Calculated properties

| Compound | Symmetry | System | Functional | Remark | Result |
|---|---|---|---|---|---|
| a shorted capacitor of polar (Pca21) ZrO2 (001) between Ta-ended TaC(111) electrodes | - | 8 cation planes thick, rock-salt TaC strained to fit the film, abrupt single-domain model, polarization counted from cubic fluorite | r²SCAN+rVV10 | not checked against measurements | minimum principal strain of the electrode matched to the film (tensile positive) -3.6 %; maximum principal strain of the electrode matched to the film (tensile positive) -3.4 % |
| CHNH2(ads) → CNH2(ads) + H(ads) on the Rh(111) surface | - | - | harmonic transition-state theory on RPBE//rev-vdW-DF2 | - | log10(kf/s⁻¹) at 200 °C 11.4; log10(kf/s⁻¹) at 300 °C 11.9; log10(kf/s⁻¹) at 400 °C 12.2; log10 of the reverse reaction rate per site in s⁻¹ at unit coverages and 300 °C 4.4 |
| amorphous Ga-Zn oxide (Ga:Zn = 2:1) | - | Ga atom (neighbours O at 1.82, 1.95, 1.96, 2.01 and 2.10 Å; nearest metal Ga at 3.00 Å; 5.12 Å from the defect) at an O vacancy (charge +1; the missing O was bonded to 3 Ga; nearest metals Ga at 1.7 Å, Ga at 2.4 Å, Zn at 3.3 Å, Zn at 3.4 Å and Ga at 3.5 Å) | r²SCAN | a learned potential made the glass; this form is never the stable one in HSE06 | local s spin magnetization inside the PAW sphere 0.001 electrons; p component of the local spin magnetization in the PAW sphere 0.001 electrons; d contribution to the atomic spin moment inside the PAW sphere 0.000 electrons |
| amorphous indium-gallium oxide (2:1 In:Ga) | - | In atom (bonded to 6 O; 3.76 Å from the defect) at an O vacancy holding one H (charge -1; as H on metal; the missing O was bonded to 3 In and 1 Ga; nearest metals In at 1.7 Å, Ga at 2.2 Å, In at 2.2 Å, Ga at 2.5 Å and Ga at 3.5 Å) | r²SCAN | such values missed their lab check, which had only other elements; a learned potential made the glass; metals trap two of the electrons, and in HSE06 such forms are almost never as stable as charge +1 | ¹¹⁵In nuclear quadrupole coupling constant (C_Q) 64 MHz; quadrupole asymmetry parameter η 0.71 |
| wurtzite ZnO | P6_3mc, #186 | point defect Ta_Zn, net charge +3 e | HSE | - | on-site IFC of Ta (softest axis) 43.0 eV/Å²; intermediate principal value of the onsite force-constant tensor Φii of the tantalum atom 49.8 eV/Å²; maximum principal value of the onsite force-constant tensor Φii of the tantalum atom 49.8 eV/Å² |
| monoclinic (P21/c) ZrO2 with La on 6.25% of the cation sites, Gd on 6.25% of the cation sites and compensating vacancies on 3.12% of the O sites | - | stress-free, one quasi-random Zr28La2Gd2O62 cell | HSE | not checked against measurements; 4f levels left out | computed band gap (counting any defect levels) 5.33 eV |
| electron-induced dipolar dissociation (DD) of an isolated Hf(NH2) molecule into Hf⁺ and [NH2]⁻ | - | - | PBE0-D3(BJ)//ωB97X-D3(BJ) | not checked against measurements; an atom's spin-orbit lowering may be too small | thermodynamic threshold energy at 0 K 10.40 eV |
| amorphous 1:3:2 indium-gallium-zinc oxide | - | Zn atom (bonded to 5 O and 1 H; to 5 O without the defect; 1.98 Å from the defect) at interstitial H (charge -1; as H on metal; nearest metals In at 1.8 Å, Zn at 2.0 Å, In at 2.8 Å, Ga at 2.9 Å and Zn at 3.2 Å) | LAK on r²SCAN geometries | such values missed their lab check; a learned potential made the glass; usually not the lowest form at this charge | ⁶⁷Zn NQCC (C_Q) -15.3 MHz |
| clean amorphous InGaZnO4 | - | C atom (bonded to H, 2 C and Hf; one of 5 alike) of intact adsorbed HfCp(NMe2)3, adsorbed at an areal density of 0.86/nm² | HSE06 ΔSCF on r²SCAN+rVV10 geometries | its lab check passed, but had no case like this; one small patch, and a learned potential made the glass | C 1s BE (vs. E_vac of the adsorbate-free surface, one-point calibration to experiment) 290.92 eV |
| β-Si3N4 (0001) facet functionalized with NH2 at 6.0/nm² and NH at 6.0/nm² | - | surface N atom (bonded to 2 H, and to C of the adsorbate; 1.8 Å above the adsorbate-free surface's top heavy atom) beside reacted HCHO (turned into CH4NO (with NH2 from the slab, on Si)), adsorbed at an areal density of 0.67/nm² | r²SCAN on r²SCAN+rVV10 geometries | other products may be lower | Q_Bader of N (ground state) -1.20 e; Bader charge of N with the core hole (hole charge included) -1.22 e |
| pseudomorphic Al0.25Ga0.75N/GaN(0001) | - | Al atom (bonded to 3 N at 1.85 Å; 2.1 Å from the defect's centre; 1.2 Å into the Al0.25Ga0.75N from the interface at the N face (000-1) of GaN) at an N vacancy (charge +1; 0.9 Å into the GaN from the interface at the N face (000-1) of GaN) in a stack | HSE06 ΔSCF | atoms' shifts narrowly missed their lab check; one small model of the interface; the alloy is an ordered stand-in; the frozen core made Al's shifts 12% off in test molecules | change in the same atom's Al 2p binding energy on introducing the defect 0.88 eV |
| the gas-phase ion-pair formation e⁻ + SiMe2(NEt2) → SiMe(NEt2)⁺ + CH3⁻ + e⁻ | - | - | ωB97M-V//ωB97X-D3(BJ) | not checked against measurements | thermodynamic threshold energy at 0 K 9.33 eV |
| amorphous In-Ga-Zn oxide (In:Ga:Zn = 2:1:3) | - | In atom (bonded to 6 O; 3.59 Å from the defect) at interstitial H (charge -1; as H on metal; nearest metals Zn at 1.7 Å, In at 2.0 Å, Zn at 3.0 Å, In at 3.0 Å and Zn at 3.5 Å) | LAK on r²SCAN geometries | such values missed their lab check, which had only other elements; a learned potential made the glass; usually not the lowest form at this charge | ¹¹⁵In nuclear quadrupole coupling constant (C_Q) 103 MHz |
| Si3Ge (space group P-4m2) in which B replaces 3.12% of the Ge atoms (3.8×10²⁰ cm⁻³) | - | ordered alloy, periodic dopants in charge state q = 0, undoped lattice parameters from r2SCAN, w/o SOC | TASK on r²SCAN geometries | not checked against measurements | number of mobile holes per impurity atom 1 |
| (30-35) twin boundary in WC-type TaN | - | - | r²SCAN | not checked against measurements; a lower structure may exist | W_sep 4.46 J m⁻² |
| CH3NHCCH2* → CH2CNHCH2* + H* on Co/Si-terminated CoSi(100) | - | - | harmonic transition-state theory on rev-vdW-DF2 | this method missed its lab check on barriers | log10(kf/s⁻¹) at 200 °C 3.9; log10(kf/s⁻¹) at 300 °C 5.4; log10(kf/s⁻¹) at 400 °C 6.5; log10 of the reverse reaction rate per site in s⁻¹ at unit coverages and 300 °C 8.3 |